Computed values

compound & functional & remark & segregation energy relative to the most stable site in bulk Rh (negative = favourable) [eV] \\
\hline
oxygen diffusion along the Σ11 (113)[1-10] symmetric tilt grain boundary in face-centered cubic rhodium & GGA-PBEsol & the same calculation in r2SCAN missed its lab check & -0.71 \\